RPBE run on Ti_Ni at the Σ3 (112)[1-10] STGB in CsCl-type NiAl, one solute atom per 0.80 nm² (remark: not checked against measurements) finished: segregation energy at the most stable site, relative to a substitutional site in bulk NiAl (negative = favorable segregation) = -0.61 eV